Calculated properties

1. hafnium(IV) silicate (HfSiO₄) (space group I4₁/amd, no. 141), complex of P at the Si position and N at the O position, -1 charge state, S = 1/2, symmetry close to C1: HSE (remark: this charge is never the stable one) total net spin on hafnium atoms 0.70 electrons, total net spin on nitrogen atoms 0.00 electrons, total net spin on oxygen atoms 0.26 electrons, total net spin on phosphorus atoms 0.01 electrons, total net spin on silicon atoms 0.03 electrons